Simulation summary

compound, space group, system, theory, calculated electronic band gap [eV]
NbAsP, C2/m, "(100) surface, 4.0 Å film", LDA, 0.0
NbSeSBr2, Cm, -, HSE06, 2.0